Q: What does HSE give for an Au<sub>Al</sub> center in ordered Ga<sub>0.25</sub>Al<sub>0.75</sub>P (No. 215) (alloy with an ordered atomic arrangement)?
A: The zero-phonon energy for electron capture at a centre of charge 0 is 1.38 eV, the reorganisation energy λ for electron capture by a centre of charge 0 is 0.18 eV, the average phonon energy ⟨ħω⟩ for electron trapping at a defect of charge 0 is 35 meV, the Huang–Rhys factor (lower bound) for electron capture in the 0 charge state is 5.1, the classical barrier height E<sub>b</sub> for radiationless electron capture at defect charge 0 is 2.03 eV and the photoluminescence peak energy for radiative recombination of a conduction-band electron with the defect in charge state 0 is 1.20 eV.

Q: What does DD-RSH-CAM give for Pb on Al's site in GaAlSb2 (P-4m2) (an ordered alloy) (remark: this method missed its lab check on levels)?
A: The zero-phonon line for hole capture in charge state 0 is 1.00 eV, the Franck–Condon shift for hole capture at charge 0 is 0.12 eV, the mean phonon energy E<sub>ph</sub> for capture of a hole by the 0 charge state is 21 meV, the lower bound on the electron–phonon coupling strength (Huang–Rhys S) for hole capture at defect charge 0 is 5.8, the classical energy barrier for hole capture by multiphonon emission at charge 0 is 1.54 eV and the emission peak energy for radiative hole capture in charge state 0 is 0.87 eV.

Task: estimate the r²SCAN with HSE06 band edges result for a Zr<sub>La</sub> center in rhombohedral LAO (No. 167) (remark: this method missed its lab check on levels).
Answer: zero-phonon line for hole capture in charge state 0 4.45 eV, Franck–Condon shift for hole capture at charge 0 1.13 eV, mean phonon energy E<sub>ph</sub> for capture of a hole by the 0 charge state 56 meV, lower bound on the electron–phonon coupling strength (Huang–Rhys S) for hole capture at defect charge 0 20.1, classical energy barrier for hole capture by multiphonon emission at charge 0 2.44 eV and FWHM at 300 K of the luminescence from hole capture by a centre of charge 0 0.66 eV

Task: estimate the HSE result for a Mn<sub>Al</sub> center in Al<sub>7</sub>BN<sub>8</sub> (No. 8) (atomically ordered alloy, substitution at the 4b Wyckoff site, 4 neighbouring N atoms, average site–N distance 1.90 Å) (remark: this method missed its lab check on levels).
Answer: zero-phonon energy for electron capture at a centre of charge 0 2.83 eV, reorganisation energy λ for electron capture by a centre of charge 0 0.88 eV, average phonon energy ⟨ħω⟩ for electron trapping at a defect of charge 0 88 meV, Huang–Rhys factor (lower bound) for electron capture in the 0 charge state 9.9, classical barrier height E<sub>b</sub> for radiationless electron capture at defect charge 0 1.09 eV and photoluminescence peak energy for radiative recombination of a conduction-band electron with the defect in charge state 0 1.95 eV

Task: estimate the r²SCAN with HSE06 band edges result for a H<sub>As</sub> center in luzonite Ga<sub>0.75</sub>Al<sub>0.25</sub>As (alloy with an ordered atomic arrangement).
Answer: zero-phonon energy for electron capture at a centre of charge +2 0.84 eV, reorganisation energy λ for electron capture by a centre of charge +2 0.47 eV, average phonon energy ⟨ħω⟩ for electron trapping at a defect of charge +2 19 meV, Huang–Rhys factor (lower bound) for electron capture in the +2 charge state 25.4 and classical barrier height E<sub>b</sub> for radiationless electron capture at defect charge +2 0.07 eV

Task: estimate the HSE result for a Mn<sub>i</sub> center in zinc-blende aluminum arsenide (No. 216) (remark: a lower state may be missing; this method missed its lab check on levels).
Answer: zero-phonon line for hole capture in charge state +1 1.45 eV, Franck–Condon shift for hole capture at charge +1 0.42 eV, mean phonon energy E<sub>ph</sub> for capture of a hole by the +1 charge state 33 meV, lower bound on the electron–phonon coupling strength (Huang–Rhys S) for hole capture at defect charge +1 13.0, classical energy barrier for hole capture by multiphonon emission at charge +1 0.62 eV and emission peak energy for radiative hole capture in charge state +1 1.03 eV

Q: What does r²SCAN with HSE06 band edges give for interstitial Ni in α-quartz GeO2 (P3121) (remark: a lower state may be missing; an unsure finite-size correction)?
A: The zero-phonon line for hole capture in charge state +1 is 3.03 eV, the Franck–Condon shift for hole capture at charge +1 is 1.33 eV, the mean phonon energy E<sub>ph</sub> for capture of a hole by the +1 charge state is 51 meV, the lower bound on the electron–phonon coupling strength (Huang–Rhys S) for hole capture at defect charge +1 is 26.0, the classical energy barrier for hole capture by multiphonon emission at charge +1 is 0.54 eV and the FWHM at 300 K of the luminescence from hole capture by a centre of charge +1 is 0.71 eV.

Q: What does r²SCAN with HSE06 band edges give for a C<sub>S</sub> center in ordered ZnSe<sub>0.25</sub>S<sub>0.75</sub> (No. 215) (alloy with an ordered atomic arrangement)?
A: The zero-phonon line for hole capture in charge state -2 is 1.87 eV, the Franck–Condon shift for hole capture at charge -2 is 0.49 eV, the mean phonon energy E<sub>ph</sub> for capture of a hole by the -2 charge state is 24 meV, the lower bound on the electron–phonon coupling strength (Huang–Rhys S) for hole capture at defect charge -2 is 20.6, the classical energy barrier for hole capture by multiphonon emission at charge -2 is 0.96 eV and the FWHM at 300 K of the luminescence from hole capture by a centre of charge -2 is 0.39 eV.

Q: What does DD-RSH-CAM give for a Ta<sub>i</sub> center in Bi<sub>3</sub>SbTe<sub>6</sub> (No. 166) (alloy with an ordered atomic arrangement) (remark: a charge may not be stable; a lower state may be missing; this method missed its lab check on levels)?
A: The zero-phonon energy for electron capture at a centre of charge +2 is 0.28 eV, the reorganisation energy λ for electron capture by a centre of charge +2 is 0.10 eV, the photoluminescence peak energy for radiative recombination of a conduction-band electron with the defect in charge state +2 is 0.18 eV and the FWHM at 300 K of the luminescence from electron capture by a centre of charge +2 is 0.17 eV.

Task: estimate the HSE result for a Si<sub>i</sub> center in ordered Mg<sub>0.75</sub>Cd<sub>0.25</sub>Te (No. 215) (alloy with an ordered atomic arrangement) (remark: a lower state may be missing; a charge may not be stable; this method missed its lab check on levels).
Answer: zero-phonon line for hole capture in charge state 0 1.43 eV, Franck–Condon shift for hole capture at charge 0 0.45 eV, mean phonon energy E<sub>ph</sub> for capture of a hole by the 0 charge state 24 meV, lower bound on the electron–phonon coupling strength (Huang–Rhys S) for hole capture at defect charge 0 18.7, classical energy barrier for hole capture by multiphonon emission at charge 0 0.54 eV and emission peak energy for radiative hole capture in charge state 0 0.98 eV

Task: estimate the HSE result for a Ca<sub>Ga</sub> center in ordered Ga<sub>0.125</sub>Al<sub>0.875</sub>N (No. 8) (alloy with an ordered atomic arrangement) (remark: a lower state may be missing; not checked against measurements).
Answer: zero-phonon energy for electron capture at a centre of charge 0 4.21 eV, reorganisation energy λ for electron capture by a centre of charge 0 0.80 eV, average phonon energy ⟨ħω⟩ for electron trapping at a defect of charge 0 74 meV, Huang–Rhys factor (lower bound) for electron capture in the 0 charge state 10.9, classical barrier height E<sub>b</sub> for radiationless electron capture at defect charge 0 3.61 eV and photoluminescence peak energy for radiative recombination of a conduction-band electron with the defect in charge state 0 3.40 eV

Q: What does HSE give for Si on S's site in zinc-blende ZnS (F-43m)?
A: The zero-phonon line for hole capture in charge state -1 is 1.87 eV, the Franck–Condon shift for hole capture at charge -1 is 0.47 eV, the mean phonon energy E<sub>ph</sub> for capture of a hole by the -1 charge state is 26 meV, the lower bound on the electron–phonon coupling strength (Huang–Rhys S) for hole capture at defect charge -1 is 18.3, the classical energy barrier for hole capture by multiphonon emission at charge -1 is 1.03 eV and the emission peak energy for radiative hole capture in charge state -1 is 1.39 eV.

Q: What does DD-RSH-CAM give for an Au<sub>i</sub> center in dysprosia (Dy<sub>2</sub>O<sub>3</sub>) (No. 206) (remark: a lower state may be missing; the carriers may be the host's own; a charge may not be stable; this method missed its lab check on levels)?
A: The zero-phonon energy for electron capture at a centre of charge +2 is 4.66 eV, the reorganisation energy λ for electron capture by a centre of charge +2 is 1.65 eV, the photoluminescence peak energy for radiative recombination of a conduction-band electron with the defect in charge state +2 is 3.01 eV and the FWHM at 300 K of the luminescence from electron capture by a centre of charge +2 is 0.80 eV.

Task: estimate the r²SCAN with HSE06 band edges result for a Pb<sub>Si</sub> center in zircon-type hafnium silicate (remark: a charge may not be stable).
Answer: zero-phonon line for hole capture in charge state -1 4.20 eV, Franck–Condon shift for hole capture at charge -1 1.32 eV, mean phonon energy E<sub>ph</sub> for capture of a hole by the -1 charge state 61 meV, classical energy barrier for hole capture by multiphonon emission at charge -1 1.57 eV and FWHM at 300 K of the luminescence from hole capture by a centre of charge -1 0.74 eV

Task: estimate the DD-RSH-CAM result for a Gd<sub>Al</sub> center in B3 aluminum phosphide (remark: a charge may not be stable).
Answer: zero-phonon energy for electron capture at a centre of charge +1 2.10 eV, reorganisation energy λ for electron capture by a centre of charge +1 0.47 eV, average phonon energy ⟨ħω⟩ for electron trapping at a defect of charge +1 30 meV, classical barrier height E<sub>b</sub> for radiationless electron capture at defect charge +1 1.39 eV, photoluminescence peak energy for radiative recombination of a conduction-band electron with the defect in charge state +1 1.63 eV and FWHM at 300 K of the luminescence from electron capture by a centre of charge +1 0.39 eV

Q: What does HSE give for Ru on Ce's site in ceria (CeO2) (Fm-3m)?
A: The zero-phonon line for hole capture in charge state +1 is 2.05 eV, the Franck–Condon shift for hole capture at charge +1 is 1.25 eV, the mean phonon energy E<sub>ph</sub> for capture of a hole by the +1 charge state is 55 meV, the lower bound on the electron–phonon coupling strength (Huang–Rhys S) for hole capture at defect charge +1 is 22.8, the classical energy barrier for hole capture by multiphonon emission at charge +1 is 0.13 eV and the emission peak energy for radiative hole capture in charge state +1 is 0.80 eV.

Task: estimate the HSE result for a Re<sub>Li</sub> center in ferroelectric lithium niobate (No. 161) (remark: a charge may not be stable).
Answer: zero-phonon line for hole capture in charge state +3 2.60 eV, Franck–Condon shift for hole capture at charge +3 1.21 eV, mean phonon energy E<sub>ph</sub> for capture of a hole by the +3 charge state 73 meV, lower bound on the electron–phonon coupling strength (Huang–Rhys S) for hole capture at defect charge +3 16.7, classical energy barrier for hole capture by multiphonon emission at charge +3 0.40 eV and emission peak energy for radiative hole capture in charge state +3 1.39 eV

Q: What does r²SCAN+rVV10 with HSE06 band edges give for a Cu<sub>i</sub> center in α-germanium selenide (remark: a lower state may be missing)?
A: The zero-phonon line for hole capture in charge state -1 is 0.77 eV.

Task: estimate the HSE result for Au on Cd's site in zinc-blende CdS (F-43m).
Answer: zero-phonon energy for electron capture at a centre of charge 0 1.19 eV, reorganisation energy λ for electron capture by a centre of charge 0 0.43 eV, average phonon energy ⟨ħω⟩ for electron trapping at a defect of charge 0 25 meV, classical barrier height E<sub>b</sub> for radiationless electron capture at defect charge 0 0.35 eV, photoluminescence peak energy for radiative recombination of a conduction-band electron with the defect in charge state 0 0.77 eV and FWHM at 300 K of the luminescence from electron capture by a centre of charge 0 0.36 eV

Q: What does DD-RSH-CAM give for a Mn<sub>In</sub> center in ordered In<sub>0.25</sub>Al<sub>0.75</sub>P (No. 215) (alloy with an ordered atomic arrangement) (remark: a charge may not be stable; this method missed its lab check on levels)?
A: The zero-phonon energy for electron capture at a centre of charge 0 is 2.14 eV, the reorganisation energy λ for electron capture by a centre of charge 0 is 0.17 eV, the average phonon energy ⟨ħω⟩ for electron trapping at a defect of charge 0 is 38 meV, the Huang–Rhys factor (lower bound) for electron capture in the 0 charge state is 4.6, the classical barrier height E<sub>b</sub> for radiationless electron capture at defect charge 0 is 5.64 eV and the photoluminescence peak energy for radiative recombination of a conduction-band electron with the defect in charge state 0 is 1.97 eV.

Q: What does DD-RSH-CAM give for an Er<sub>Ca</sub> center in calcium fluoride (CaF<sub>2</sub>) (No. 225) (remark: a lower state may be missing; this method missed its lab check on levels)?
A: The zero-phonon line for hole capture in charge state 0 is 11.88 eV, the Franck–Condon shift for hole capture at charge 0 is 1.96 eV, the mean phonon energy E<sub>ph</sub> for capture of a hole by the 0 charge state is 46 meV, the lower bound on the electron–phonon coupling strength (Huang–Rhys S) for hole capture at defect charge 0 is 42.5, the classical energy barrier for hole capture by multiphonon emission at charge 0 is 12.54 eV and the emission peak energy for radiative hole capture in charge state 0 is 9.91 eV.

Q: What does HSE give for a Mn<sub>Ta</sub> center in ferroelectric lithium tantalate (No. 161) (remark: a less sure level; this method missed its lab check on levels)?
A: The zero-phonon line for hole capture in charge state -2 is 2.87 eV, the Franck–Condon shift for hole capture at charge -2 is 1.26 eV, the mean phonon energy E<sub>ph</sub> for capture of a hole by the -2 charge state is 78 meV, the lower bound on the electron–phonon coupling strength (Huang–Rhys S) for hole capture at defect charge -2 is 16.1, the classical energy barrier for hole capture by multiphonon emission at charge -2 is 0.52 eV and the emission peak energy for radiative hole capture in charge state -2 is 1.61 eV.